## Zr5TiSn2 (space group Pm)
r2SCAN results
Ti–neighbour distance averaged over the 12 closest atoms: 3.124 Å
Zr–neighbour distance averaged over the 12 closest atoms: 3.147 Å

## orthorhombic Zr5Ti3Au2Ag2 (space group Imm2, no. 44)
r2SCAN results
Ti–neighbour distance averaged over the 12 closest atoms: 3.036 Å